According to DFT-r2SCAN, a Zn atom (neighbours O at 1.85, 1.92 and 2.02 Å; H at 1.65 Å; nearest metal Zn at 2.85 Å; 1.65 Å from the defect) at interstitial H (charge 0; as H on metal; nearest metals Zn at 1.6 Å, Zn at 2.1 Å, Zn at 2.8 Å, Zn at 3.2 Å and In at 3.3 Å) in a-In–Ga–Zn–O with cation ratio In:Ga:Zn = 1:1:2 (remark: a learned potential made the glass; the structure isn't a minimum in HSE06; the isotropic part lacks core polarization; this form is never the stable one in HSE06) has a ⁶⁷Zn isotropic hyperfine parameter A_iso of -1.5 MHz, a ⁶⁷Zn hyperfine coupling Axx (smallest-magnitude principal value) of -1.0 MHz, an intermediate-magnitude principal component of the zinc-67 hyperfine interaction of 23.0 MHz and a ⁶⁷Zn hyperfine tensor eigenvalue of greatest magnitude of -26.4 MHz.
According to transition-state theory on rev-vdW-DF2//r2SCAN+rVV10, the reaction [C5H7O2]* + Ru(tmm)(CO)3 → [C5H7O2]Ru(tmm)(CO)2* + CO (Ru(tmm)(CO)3 = tricarbonyl(trimethylenemethane)ruthenium) at a full inhibitor layer of acetylacetone (enol) (bound by Hacac + OH* → C5H7O2* + H2O; 3.3 per nm²) on amorphous HfO2 with 6.7 OH per nm² (1.19 nm² cell, gas at 10 Pa) (remark: not checked against measurements; one patch of a glass that a learned potential made; with estimated vibrations) has a log10(net TOF / s⁻¹) at 150 °C, without competing reactions of -23.4, a log10(net TOF / s⁻¹) at 250 °C, without competing reactions of -19.1 and a log10(net TOF / s⁻¹) at 350 °C, without competing reactions of -16.0.
At the r2SCAN+rVV10 level, the reaction OH* + CF3COOH → O2CCF3* + H2O on methylated amorphous SiO2 (a model of SiOCH), with 2.8 Si-CH3 and 1.4 OH per nm² (1.45 nm² cell) (remark: one patch of a glass that a learned potential made; the slab may have a lower form) shows a Bader partial charge on the reacting Si atom in the transition-state structure of 3.35 e and a Bader partial charge on the reacting H atom in the transition-state structure of 0.63 e.
At the DFT-PBEsol level, wurtzite GaN with B on 16.7% of the cation sites (stress-free, one quasi-random Ga40B8N48 cell) (remark: the same calculation in HSE06 missed its lab check) shows a theoretical Eg (counting any defect levels) of 2.28 eV.
At the PBEsol ΔSCF on HSE06 geometries level, a Si atom (bonded to 3 O at 1.62 to 1.71 Å and 1 Hf at 2.99 Å; 1.3 Å from the defect's centre; 0.4 Å into the amorphous SiO2 from the interface) at an O vacancy (charge 0; 0.3 Å into the orthorhombic Hf0.5Zr0.5O2 from the interface) in a stack of Hf0.5Zr0.5O2 (orthorhombic, (100) orientation) on SiO2 (amorphous) (remark: atoms' shifts narrowly missed their lab check; one small model of the interface; the alloy is an ordered stand-in; the frozen core made Si's shifts 12% too large in test molecules) shows a Si 2p core-electron binding energy shift (ΔCEBE), zeroed at the interior average of the amorphous SiO2 film without the defect of -1.78 eV, a Si 2p ΔBE (initial-state part, ref. mean BE inside a-SiO2 without the defect) of -0.73 eV and a final-state term in ΔEB(Si 2p), taking the interior mean of the defect-free amorphous SiO2 as zero of -1.05 eV.
At the r2SCAN+rVV10 level, the clean Mo(100) surface after uptake of 20.2 F atoms/nm² (surface area of 0.79 nm² per cell) (remark: a rebuilt layer, which a real surface needn't reach; r2SCAN+rVV10's magnetism here may be an artefact) shows a mean Bader charge before modification of surface Mo bonded to 1 F of the added atoms of 0.05 e, an average Bader charge on surface Mo atoms with 1 added F, after surface modification of 0.19 e, an avg. Mo-Mo back bond length, surface before modification, intact bonds, surface Mo with 1 added F of 2.700 Å and a mean Mo–Mo back-bond length after modification, intact back bonds of surface Mo bonded to 1 added F of 2.755 Å.
At the DD-r2SCAN level, the scandium-hydrogen pair (Sc_Ga–H_i) in wurtzite GaN [P63mc] (spin magnetic moments of 1 and 0 μB in charge states 0 and -1, respectively) (remark: one charge is never the lowest (negative U); the pair isn't bound at some charges; from an extrapolated curve; such barriers missed their lab check, and real ones can be far lower) shows a classical thermal barrier for hole capture from the 1D configuration-coordinate model, starting charge state -1 of 0.62 eV.
According to r2SCAN + Boltzmann transport, CsCl-structure NiAl(100) (Al-terminated) with one Cl_ads per cell (surface cell area 131 Å²) (remark: this method missed its lab check on pure metals) has a diffuse scattering fraction 1 - p (0 for specular scattering) of 0.059, a thickness-normalised excess resistivity Δρ·d for one surface of a thick film of 0.67 μΩ cm nm, an effective diffuse-scattering area per defect of 4.8 Å² and a defect-induced increase in the resistivity-thickness product, scaled to a defect density of 1 nm⁻² of 0.54 μΩ cm nm.
According to PBEsol (partly with r2SCAN force constants) + T-matrix and Boltzmann transport, arsenic replacing indium in wurtzite InN (q = +2, without phonon-carrier scattering, orientational average) (remark: the same calculation in r2SCAN missed its lab check on dopants that give free carriers; the defect's scattering is probably a little low; the host's gap nearly or wholly closes in this functional) has a lattice thermal conductivity at 300 K for a defect concentration of 1 × 10¹⁷ cm⁻³ of 112 W/mK, a lattice thermal conductivity κL (300 K, 1e18 defects/cm³) of 110 W/mK, a kL (300 K, defect conc. 1e19 cm⁻³) of 97.0 W/mK, a kph (300 K, defect conc. 1e20 cm⁻³) of 61.2 W/mK and a κL at 300 K with 1 × 10²¹ defects/cm³ of 26.2 W/mK.
According to rev-vdW-DF2, atomic oxygen incorporated interstitially just below the Si-terminated (011) facet of PtSi (axes b < a < c, the most weakly bound atom of an adsorbed layer of 10.1 O atoms/nm² (8 per cell), with the others left on the surface, most stable site up to 2.37 Å deep) (remark: this method missed its lab check on pure metals; a host atom moved far off its site; metastable, as a structure with a displaced host atom lies over 1 eV lower; reference state: metastable, as a structure with a displaced host atom lies over 1 eV lower) has an energy relative to adsorbed O of -0.37 eV.
At the rev-vdW-DF2 with spin-orbit coupling level, a 4-layer stack of InSe in AbbA CaaC AccA CaaC stacking (stacking sequence read from the bottom up, capital letters denote anions) (remark: not checked against measurements) shows a layer-resolved CBM weight (layer 1, numbered bottom to top) of 25 %, a layer-resolved CBM weight (layer 2, numbered bottom to top) of 27 %, a layer-resolved CBM weight (layer 3, numbered bottom to top) of 26 % and a layer-resolved CBM weight (layer 4, numbered bottom to top) of 22 %.
At the DFT-r2SCAN level, a helium interstitial in cubic Al3Sc [Pm-3m] (ground-state configuration, He in 6-fold Al coordination, gaseous He as reservoir) (remark: not checked against measurements) shows an E_sol (no ZPE) of 3.04 eV and a heat of solution with zero-point correction of 3.14 eV.